Sc3Co2Al4 (P-6, no. 174), point defect Al_Sc⁰, periodic cell with 27 atoms
functional: SOGGA
electronic density of states near the Fermi level (within about 0.4 eV): 0.583 states/eV per atom
electron spin polarization in an energy window around E_F: -7.33 %
total spin magnetic moment of the cell: 1.352 Bohr magnetons
largest atomic spin magnetic moment: 0.480 Bohr magnetons

WRhCo2 (Amm2, no. 38)
functional: r²SCAN
electronic density of states near the Fermi level (within about 0.4 eV): 0.596 states/eV per atom
electron spin polarization in an energy window around E_F: -2.28 %
largest atomic spin magnetic moment: 1.206 Bohr magnetons

Ni5SiSe2 (I4/mmm, no. 139)
functional: DFT-LDA
electronic density of states near the Fermi level (within about 0.4 eV): 0.557 states/eV per atom

TiAl3 (C2/m, no. 12), point defect Nb_Ti, 1 out of 9
functional: r²SCAN
electronic density of states near the Fermi level (within about 0.4 eV): 0.499 states/eV per atom

In4HgSeTe2 (P2/m, no. 10)
functional: r2SCAN+SOC
electronic density of states near the Fermi level (within about 0.4 eV): 0.350 states/eV per atom

ScZr2Co (Pnma, no. 62)
functional: GGA-PBEsol
electronic density of states near the Fermi level (within about 0.4 eV): 1.118 states/eV per atom

ZrFeCo4 (F-43m, no. 216), point defect Zn_Fe, 1 out of 4
functional: GGA-PBEsol
electronic density of states near the Fermi level (within about 0.4 eV): 1.236 states/eV per atom
electron spin polarization in an energy window around E_F: -59.35 %
total spin magnetic moment of the cell: 25.93 Bohr magnetons
largest atomic spin magnetic moment: 2.809 Bohr magnetons

Ti2Mo2Rh (I4/mmm)
functional: r²SCAN
electronic density of states near the Fermi level (within about 0.4 eV): 0.485 states/eV per atom

Mg12In3Bi (P4/mmm, no. 123)
functional: vdW-DF3-opt2
remark: doubtful
electronic density of states near the Fermi level (within about 0.4 eV): 0.387 states/eV per atom

Sr2MgPd4Si3 (P-4m2, no. 115), point defect Ge_Si (4-fold site), 1 out of 12
functional: GGA-PBEsol
electronic density of states near the Fermi level (within about 0.4 eV): 0.520 states/eV per atom

Nb3B2 (P4/mbm, no. 127)
functional: WC
electronic density of states near the Fermi level (within about 0.4 eV): 0.309 states/eV per atom

Sc5Ni2Sn (Fmmm, no. 69), point defect Ni_Sn⁰, periodic cell with 32 atoms
functional: r²SCAN
electronic density of states near the Fermi level (within about 0.4 eV): 1.101 states/eV per atom

Hf4NbN4 (I4/m, no. 87), point defect Hf_Nb⁰, periodic cell with 36 atoms
functional: GGA-PBEsol
electronic density of states near the Fermi level (within about 0.4 eV): 0.340 states/eV per atom

La4Cu3S4O4 (Fmm2, no. 42)
functional: GGA-PBEsol
remark: doubtful: it relaxed to a cell whose proportions differ from the given one's by over 8%
electronic density of states near the Fermi level (within about 0.4 eV): 0.403 states/eV per atom

TiNi9Sb2 (P4/mmm), neutral Ni vacancy (site 4 of 4), 48-atom cell
functional: N12
electronic density of states near the Fermi level (within about 0.4 eV): 0.646 states/eV per atom

TaNb3Ni4 (I4mm, no. 107)
functional: DFT-LDA
electronic density of states near the Fermi level (within about 0.4 eV): 0.696 states/eV per atom